DFT results

Calculations on a complex of a N atom occupying an O lattice site and a N atom occupying an O lattice site (N$_\text{O}$–N$_\text{O}$) in hexagonal La$_2$O$_3$ (charge -1, spin 1/2, on the O site with 6 La at a mean 2.73 Å and the O site with 4 La at a mean 2.39 Å, about Cs symmetry, nucleus: La with 2 N at 2.34 to 2.78 Å and 5 O at 2.37 to 2.83 Å, 2.78 Å from the atom with the most spin, mean of 2 alike) with DD-PBE0 on HSE06 geometries (remark: this charge is never the stable one; the isotropic part lacks core polarization) yield an A$_{iso}$(¹³⁹La) of -4.50 MHz and an anisotropic ¹³⁹La hyperfine coupling constant b (A∥ = a + 2b) of 9.48 MHz.